| formula | case | functional | remark | stable charge across the gap of In0.5Ga0.5As [e] |
|---|---|---|---|---|
| O vacancy with 2 N in place of 2 O beside it near the interface of Al2O3 on As-terminated In0.5Ga0.5As(001) | 1.0 Å into the amorphous Al2O3 from interface 1, the upper As-terminated (001) face of In0.5Ga0.5As against Al2O3 | hybrid DFT (HSE06) | one site in one model; shallow levels aren't counted; includes a wider rearrangement of the stack; its depth differs with its charge | 0.00 |